When Sc3Au2In2 (Cmmm, #65) is calculated with DFT-r2SCAN, the plasma frequency is 3.51 eV, the rms Fermi velocity is 4.37 ×10⁵ m/s, the resistivity times mean free path is 18.9 ×10⁻¹⁶ Ω m², the lowest plasma frequency is 2.43 eV, the highest plasma frequency is 4.02 eV and the resistivity times mean free path along best axis is 15.0 ×10⁻¹⁶ Ω m².